Calculated properties

crystal  space group  system  functional  remark  result
elementary step CO2* → CO* + O* on the CO-precovered (3.0 per nm²) Si-terminated Mo3Si(110) surface  -  1.35 nm² cell  harmonic transition-state theory on r²SCAN+rVV10//rev-vdW-DF2  the same calculation in rev-vdW-DF2 missed its lab check on clean surfaces' barriers; any barrier to entering the layer is left out  log10 of the reactive sticking probability at 300 °C, assuming no blocking by the layer -2.2
disilicon dinitride oxide (Si2N2O)  Cmc21, orthorhombic  pair made of P substituting for Si and P substituting for Si, charge 0, atom: N with 1 P at 1.53 Å and 1 Si at 1.66 Å, 1.5 Å from the defect  DFT-r2SCAN  -  QTAIM atomic charge of N in the ground state -2.14 e; change in N Bader charge relative to the perfect crystal 0.17 e